Computed values

| compound | space group | functional | remark | energy of mixing ΔE_mix (reference states: Li2S and K2S, both in space group Fm-3m) [meV atom⁻¹] |
|---|---|---|---|---|
| KLiS | F-43m | GGA-PBEsol | doubtful: the cell and its end members may not have kept one structure | 241.0 |